{"compound": "a-InGaZnO4", "system": "O atom (bonded to 1 In, 1 Ga and 2 Zn; 3.15 Å from the defect) at an O vacancy (charge 0; the missing O was bonded to 1 In, 1 Ga and 1 Zn; nearest metals In at 1.4 Å, Ga at 1.6 Å, Zn at 2.3 Å, Zn at 2.8 Å and Zn at 3.0 Å)", "method": "HSE06 on r2SCAN geometries", "remark": "such values missed their lab check; a learned potential made the glass; the sign means little, as η is near 1", "quadrupole coupling C_Q of ¹⁷O [MHz]": -4.17}